First-principles data

Within DFT (PBEsol), PtS [P42/mmc] (at 12 GPa) is found to have a bulk modulus B of 199 GPa.

the aluminum gallium antimonide AlGaSb2 [No. 115] was studied in PET-OMAD-S (machine-learned potential), where its speed of sound (shear waves, polycrystal) equals 2.380 km s⁻¹ and its ΘD (elastic) equals 256.8 K.